Simulation summary

TASK gives a Si vacancy near the interface of pseudomorphic Si0.5Ge0.5 on Si(001) (0.7 Å into the Si from interface 1, at a site bonded to 1 Ge + 3 Si) (remark: one site in one model; one charge is only metastable; a nearby site is lower; a lower state of another sort isn't counted; the same calculation in HSE06 missed its lab check) a transition level above valence band of Si0.5Ge0.5 (+1/0) of -0.44 eV.